- Ga₂InAlO₆ (space group R3): DFT (r2SCAN) conduction-band effective mass 0.27 mₑ